First-principles data

formula & space group & case & method & remark & relative energy vs. the C2/m ordering with 46% heteroatomic pairs [meV/atom] \\
\hline
InN₄Sc₃ & No. 12 & ordered, space group C2/m, 38% unlike pairs & PBE0 & doubtful: it includes the strain energy of another functional's geometry & -0.681 \\